Computed values

With PBEsol ΔSCF on r2SCAN+rVV10 geometries, we obtain for a Hf atom (bonded to 4 N, and to F of the surface) of intact adsorbed Hf(NEtMe)4 on fluorinated monoclinic HfO2(-111), with 18.3 F per nm² (coverage 0.76 per nm²) (remark: not checked against measurements; the surface is metastable, as it has a lower form; a bond of the surface opens; less sure for a transition metal in a compound) a Hf 4f7/2 core-level shift with respect to Hf bound to 4 N in gas-phase TEMAH of 1.40 eV.